r2SCAN meta-GGA gives B4Ti3 (Immm) an unscreened plasma frequency of 4.04 eV, an RMS Fermi velocity of 4.50 ×10⁵ m/s, a ρλ of 14.2 ×10⁻¹⁶ Ω m², a ħω_p,min of 3.21 eV, a maximum plasma energy ħω_p of 5.18 eV and a ρ_0λ along the best axis of 8.61 ×10⁻¹⁶ Ω m². r²SCAN shifted to the HSE06 gap gives CaF5Ru (C2/c) a theoretical absorption threshold measured from the band-gap energy of 0.02 eV, a direct absorption onset at α = 10 μm⁻¹ of 4.10 eV, a coefficient of direct absorption for 589 nm light of 0.00 per μm and an ideal solar cell efficiency for a 0.5 μm thick absorber with direct absorption only of 3.7 %. r2SCAN meta-GGA predicts that LiPdZr (P4/nmm) has a partial DOS of Zr 4d states at E_F per eV and Zr atom of 0.62 and a partial DOS of Pd 4d states at E_F per eV and Pd atom of 0.11. r2SCAN meta-GGA predicts that Y20Sn12C (P2/m) has a partial DOS of Y 4d states at E_F per eV and Y atom of 0.71, a partial DOS of Sn 5s states at E_F per eV and Sn atom of 0.007, a partial DOS of Sn 5p states at E_F per eV and Sn atom of 0.093 and a partial DOS of C 2p states at E_F per eV and C atom of 0.12. r²SCAN+U predicts that O5PW (C2/c) has a formation energy per atom of -2.31 eV/atom. r2SCAN meta-GGA gives Ca3MgIn (Cmcm) a reflectance at a wavelength of 450 nm of 47 %, a reflectance at a wavelength of 550 nm of 55 %, a reflectance at a wavelength of 633 nm of 63 % and a reflectance at a wavelength of 650 nm of 65 %. r²SCAN+U predicts that B2CrO6Y (R-3) has a V_zz at the Y nucleus of -6.27 ×10²¹ V/m², an asymmetry parameter η of the Y EFG tensor of 0.00, a V_zz at the Cr nucleus of -0.54 ×10²¹ V/m², an asymmetry parameter η of the Cr EFG tensor of 0.00, a magnitude of C_Q(Cr) of 1.96 MHz and a highest NQR transition frequency for Cr of 0.979 MHz. HSE06 hybrid DFT predicts that Bi2Pd2Pt (R-3m) has a theoretical energy gap including spin-orbit interaction of 0.00 eV.